DFT results

According to PBEsol, the band of the bend of OH bonded to Si (mixed with the Si-O stretch of OH bonded to Si; motion of the slab's own bonds; one mode per cell) at the reacting site before the step O-H* + Hf(NEtMe)4 → O-Hf(NEtMe)3* + HNEtMe on (101) surface of α-cristobalite SiO2 with 4.9 Q³ silanols/nm² (in-plane cell area of 1.6 nm²) (remark: such values missed their lab check in r2SCAN+rVV10) has a harmonic frequency of 991 cm^-1.

At the HSE06 level, the complex formed by a chlorine dopant on a sulfur site and a nitrogen dopant on a sulfur site in 2H-moly disulfide (space group P63/mmc) (2H polytype, at the measured lattice, charge 0, C3v symmetry, local vibrational mode: the 2nd highest of 3) shows a harmonic vibrational frequency of 577 cm^-1.

According to r2SCAN+rVV10, the band of the symmetric Si-N stretch of NH bonded to two Si (mixed with the antisymmetric Si-O stretch of O bonded to C and Si; the lower in wavenumber of 2 such; one mode per cell) at the reacting site after the step N-H* + Si(nPr)(OMe)3 → N-Si(nPr)(OMe)2* + MeOH on β-Si3N4(0001) with 6.0 NH2 and 6.0 NH per nm² (1.5 nm² cell) (remark: such values missed their lab check in r2SCAN+rVV10; the product may have lower forms) has a harmonic frequency of 775 cm^-1.

According to rev-vdW-DF2, the band of the Si-H stretch of SiH bonded to two Ge and Si (one mode per cell) at the reacting site after the step SiH2* → SiH* + H* (bridging neighbouring atoms of two dimers in one row (Ge and Ge)) on otherwise clean Si(001) (2 × 1), top layer Ge (in-plane cell area of 2.4 nm²) (remark: the product may have lower forms) has a harmonic frequency of 1968 cm^-1.

According to PBEsol, the band of the Ga-O stretch of OH bonded to Ga and In (one mode per cell) at the reacting site after the step O-SiH2(NHtBu)* + H2O → O-SiH2(OH)* + tBuNH2 (earlier: SiH2(NHtBu)2 binds at O-H and loses NHtBu as tBuNH2) on amorphous InGaZnO4 with 6.9 OH per nm² (1.2 nm² cell) (remark: such values missed their lab check in r2SCAN+rVV10; one small patch, and a learned potential made the glass; the product may have lower forms) has a harmonic frequency of 531 cm^-1.

According to HSE06 at r2SCAN's lattice, the complex formed by an aluminum dopant on a silicon site and an oxygen interstitial in 4H-carborundum (4H polytype, charge +1, Cs symmetry, local vibrational mode: the 2nd highest of 4, mostly of atoms other than the defect's O and Al) (remark: may lie within the host's longitudinal optical band) has a harmonic vibrational frequency of 983 cm^-1.

According to PBEsol, the band of the bend of CH bonded to two C and Ru (mixed with the C-C stretch of CH bonded to two C and Ru; the highest in wavenumber of 6 such; 2 modes per cell) at the reacting site after the step RuCp2 → Ru(C5H5)* + C5H5* on adsorbate-free Rh(111) (in-plane cell area of 1.0 nm²) (remark: such values missed their lab check in r2SCAN+rVV10; the product may have lower forms) has a harmonic band position averaged over modes with intensities as weights of 1398 cm^-1.

At the PBEsol level, the band of the wag of NH2 bonded to Al (mixed with the torsion of NH2 bonded to Al; the 3rd highest in wavenumber of 4 such; 3 modes per cell) on AlN(0001) slab with its topmost Al atoms present as 75% Al–NH2 and 25% Al–NH3 (in-plane cell area of 1.0 nm²) (remark: the slab has an unscreened polarization field) shows a harmonic band position averaged over modes with intensities as weights of 610 cm^-1.

According to rev-vdW-DF2, the band of the antisymmetric Hf-O stretch of O bonded to three Hf and Mo (mixed with the Mo-O stretch of OH bonded to Hf and Mo; the 3rd highest in wavenumber of 3 such; one mode per cell) at the reacting site after the step O-MoF5* + H2O → O-MoF4(OH)* + HF (earlier: MoF6 binds at O-H and loses F as HF) on hydroxylated m-HfO2(-111) with 2.3 terminal and 2.3 bridging OH groups per nm² (in-plane cell area of 1.3 nm²) (remark: such values missed their lab check in r2SCAN+rVV10; other bonds also changed, which the equation doesn't show; the product may have lower forms; less sure, as it couples to atoms that were held) has a harmonic frequency of 455 cm^-1.

According to r2SCAN, the complex formed by an arsenic dopant on a nitrogen site and a beryllium dopant on a gallium site in wurtzite gallium mononitride (charge 0, Cs symmetry, local vibrational mode: the highest of 2, in a phonon gap) (remark: its lab check passed, but had no case like this) has a harmonic vibrational frequency of 427 cm^-1.

At the RPBE at r2SCAN's lattice level, the complex formed by an aluminum dopant on a lanthanum site and a germanium dopant on a lanthanum site in A-lanthanum sesquioxide (charge -3, at a 4-fold site of O, C1 symmetry, local vibrational mode: the 2nd highest of 4, mainly a stretch of O-Al) (remark: its lab check passed, but had no case like this) shows a harmonic vibrational frequency of 661 cm^-1.

According to PBEsol, the band of the umbrella of CH3 bonded to three Ru (2 modes per cell) at the reacting site before the step AlMe2* → AlMe* + Me* (earlier: AlMe3 monomer dissociates at its bond to Me) on bare Ru(0001) (1.0 nm² cell) (remark: such values missed their lab check in r2SCAN+rVV10; one Me had left the Al atom beforehand, which the equation doesn't show; other bonds also changed, which the equation doesn't show) has a harmonic band position averaged over modes with intensities as weights of 1142 cm^-1.

According to r2SCAN+rVV10, the band of the O-H stretch of OH bonded to two Al (the lower in wavenumber of 2 such; 2 modes per cell) at the reacting site before the step O-H* + HfBr4 → O-HfBr3* + HBr on hydroxylated α-Al2O3(0001) surface with 15.3 bridging OH groups per nm² (in-plane cell area of 1.4 nm²) (remark: such values missed their lab check in r2SCAN+rVV10) has a harmonic band position averaged over modes with intensities as weights of 3806 cm^-1, a Morse estimate of the anharmonic vibrational wave number of 3619 cm^-1 and a harmonic vibrational frequency upon H-to-D isotopic substitution of 2769 cm^-1.

According to PBEsol, the band of the symmetric C-H stretch of CH3 bonded to C (2 modes per cell) at the reacting site after the step AlMe2(OiPr) → AlMe(OiPr)* + Me* on bare Mo(110) (1.1 nm² cell) (remark: such values missed their lab check in r2SCAN+rVV10; the product may have lower forms) has a harmonic band position averaged over modes with intensities as weights of 2922 cm^-1.